DFT results

cubic BaAsO₃ in Fm3̄m
functional: PBEsol
computed smallest direct gap: 1.513 eV

trigonal ZrTi₂Pt₃Si₃ in P3m1, +1% biaxial strain in the (0001) plane
functional: r2SCAN
electron effective mass: 0.52 m_e

tetragonal Ta₅Mn₄Co in P4/mmm
functional: PET-OMat-S (machine-learned potential)
elastic constant C44: 80.33 GPa
Poisson's ratio (Hill average): 0.317
longitudinal speed of sound in a polycrystal: 5.038 km/s
transverse speed of sound in a polycrystal: 2.608 km/s
elastic Debye temperature: 357.5 K

tetragonal CaCoC in P4/nmm
functional: PET-OMat-S (machine-learned potential)
bulk modulus: 69 GPa

tetragonal FeCoIn in I4mm
functional: SevenNet-0 (machine-learned potential)
remark: doubtful: it relaxed to a cell whose proportions differ from the given one's by over 8%
formation energy: 0.11 eV/atom

cubic MnIrCoSn in F4̄3m
functional: r2SCAN
bulk modulus: 182 GPa

monoclinic Si₅H₁₀N₂Te₂ in C2/c, at 6 GPa
functional: r2SCAN+rVV10
volume: 11.8 Å³/atom

trigonal Ta₂TiSiC₄ in P3m1, +2% biaxial strain in the (10-10) plane
functional: r2SCAN
density of states within about 0.2 eV of the Fermi level: 0.459 states/eV per atom
energy relative to the unstrained cell: 9.953 meV/atom
mean in-plane stress, positive in tension: 6.184 GPa

rhombohedral AlSCl in R3m
functional: HSE06+D3
computed band gap: 4.89 eV

monoclinic Ti₃Rh₆Fe₂Ni in C2/m
functional: r2SCAN
remark: doubtful
volume: 13.7 Å³/atom

Ba3CaHf2S8 in P-3m1
functional: PBEsol
hole mass (harmonic mean over directions): 0.803 m_e

monoclinic ordered Sr₀.₅Ca₀.₅PdIn₂Si in C2
functional: PET-OMAD-S (machine-learned potential)
remark: without LO-TO splitting
highest zone-center phonon: 328 cm-1

tetragonal copper nitroprusside (FeCuC₅N₆O), +0.8% biaxial strain in the (110) plane
functional: PBEsol
largest spin moment on one atom: 0.629 μB
energy relative to the unstrained cell: 0.532 meV/atom
mean in-plane stress, positive in tension: 0.748 GPa

hexagonal WAu₅ in P6̄2m, -1.2% biaxial strain in the (0001) plane
functional: PET-OMAD-S (machine-learned potential)
energy relative to the unstrained cell: 4.566 meV/atom
mean in-plane stress, positive in tension: -3.899 GPa

trigonal Nb₃MoN₂ in P3m1
functional: HSE06
lowest optical phonon at the zone centre (negative if imaginary): 60.49 cm⁻¹

orthorhombic FeNi₃B₄ in Pmm2
functional: LDA
density of states within about 0.2 eV of the Fermi level: 0.442 states/eV per atom
spin polarisation near the Fermi level: -16.52 %
largest spin moment on one atom: 0.753 μB

rhombohedral B₅AlN₄P₂ in R3, -0.5% biaxial strain in the (0001) plane
functional: rSCAN
electron effective mass: 0.66 m_e

AlGaS2Te in Pmm2, +3% shear strain between [100] and [001]
functional: SevenNet-l3i5+D3(BJ) (machine-learned potential)
energy relative to the unstrained cell: 1.317 meV/atom
shear stress: 0.564 GPa

RbHg2AlTe4 in I222
functional: MGGAC
hole mass (harmonic mean over directions): 1.033 m_e

FeB-type TiSi in Pnma, +3% shear strain between [010] and [001]
functional: rMS-RPBEl
density of states within about 0.2 eV of the Fermi level: 0.294 states/eV per atom
energy relative to the unstrained cell: 3.992 meV/atom
shear stress: 2.845 GPa

Heusler MnCo2Si in Fm-3m, +1.2% biaxial strain in the (001) plane
functional: PBEsol
density of states within about 0.2 eV of the Fermi level: 0.303 states/eV per atom
mean Fermi velocity: 5.171 10⁵ m/s
spin polarisation near the Fermi level: 98.13 %
largest spin moment on one atom: 2.852 μB
energy relative to the unstrained cell: 3.146 meV/atom
mean in-plane stress, positive in tension: 3.854 GPa
measured: unstrained MnCo2Si (Heusler, Fm-3m): ordered moment 3.57 μB (for Mn)

monoclinic Rh₅Ge in C2/m
functional: PET-MAD-S 1.6 (machine-learned potential)
bulk modulus: 218 GPa

tetragonal ordered Mo₀.₅W₀.₅Si₂ in P4/nmm
functional: r2SCAN
density of states within about 0.4 eV of the Fermi level: 0.088 states/eV per atom

tetragonal Ta₄RhSi in I422
functional: SOGGA11
density of states within about 0.2 eV of the Fermi level: 0.839 states/eV per atom